* ZnGaAg2Sr (Imm2, #44): HSE06 hybrid DFT volume 22.6 Å³/atom
* Au2InAsS4 (P1, #1), P = 2 GPa: r2SCAN meta-GGA theoretical energy gap 1.23 eV
* Al2BP2As (P3m1, #156), biaxially strained by -0.5% in the (10-10) plane: rMS-RPBEl volume 18.5 Å³/atom
* GaTiSi (Cmcm, #63): SevenNet-0 (machine-learned potential) B_0 123 GPa
* In5NAs4 (Imm2, #44): optB86b-vdW N(E) within ~0.2 eV of E_F 0.036 states/eV per atom
* BiRbKCsF6 (R3, #146): PBEsol+D3(BJ) conduction-band effective mass 2.26 mₑ
* CaMg5As4 (P-3m1): HSE06 hybrid DFT (remark: doubtful: it includes the strain energy of another functional's geometry) enthalpy of formation -0.90 eV atom⁻¹
* Lu3GaC (Pm-3m): DFT (PBEsol) N(E) within ~0.2 eV of E_F 0.168 states/eV per atom